First-principles data

r²SCAN run on tetragonal Sr2Au7Zn [P-4m2, tetragonal] finished: Au–Au nearest-neighbor distance = 2.68 Å, minimum gold–zinc bond distance d_min = 2.74 Å, minimum strontium–gold bond distance d_min = 3.21 Å
r²SCAN run on tetragonal Zr4PtGa [I422, tetragonal] finished: bulk modulus K = 128 GPa
r²SCAN run on tetragonal VPd9Ga2 [P4/mmm, tetragonal] finished: per-atom electron population of the occupied V(3d) states = 3.6, normalized first moment of the occupied V 3d projected density of states about EF = -2.08 eV, per-atom electron population of the occupied Pd(4d) states = 9.3, normalized first moment of the occupied Pd 4d projected density of states about EF = -2.88 eV, per-atom electron population of the occupied Ga(4s) states = 1.2, normalized first moment of the occupied Ga 4s projected density of states about EF = -6.33 eV
r2SCAN+U run on tetragonal Li2UPuF8 [I-4, tetragonal] finished: minimum lithium–fluorine bond distance d_min = 1.90 Å, minimum plutonium–fluorine bond distance d_min = 2.37 Å, minimum uranium–fluorine bond distance d_min = 2.39 Å
r²SCAN run on trigonal Y2Au6In [P-3m1, trigonal] finished: reflectance at 450 nm = 57 %, reflectance at 550 nm = 69 %, reflectance at 633 nm = 68 %, reflectance at 650 nm = 68 %
r²SCAN run on monoclinic La5Pd2Ge5 [C2/m, monoclinic] finished: CIELAB lightness L* = 74, CIELAB a* (+ red, − green) = 1, CIELAB b* = -1, C* (CIELAB color) = 2
r²SCAN run on CaW2Al4 [I4/mmm] finished: reflectance at 450 nm = 43 %, reflectance at 550 nm = 45 %, reflectance at 633 nm = 46 %, reflectance at 650 nm = 46 %
r²SCAN run on tetragonal Ca2Ni4GeSb3 [P-4m2, tetragonal] finished: per-atom electron population of the occupied Sb(5s) states = 1.7, normalized first moment of the occupied Sb 5s projected density of states about EF = -10.12 eV, per-atom electron population of the occupied Sb(5p) states = 3.9, normalized first moment of the occupied Sb 5p projected density of states about EF = -3.69 eV